trigonal Cs3O18Sb5Zn4 (P321) by r2SCAN+rVV10 → average volume per atom 17 A^3/atom